Compound, Case, Theory, Remark, Nearest surface Si distance from adsorbate Cl [Å]
"Cl* on O-precovered, Si-terminated tetragonal WSi2(112) (12.9 O/nm²)", 1.24 nm² cell, rev-vdW-DF2, the surface itself rearranges; may include a further rebuilding of the surface, 2.03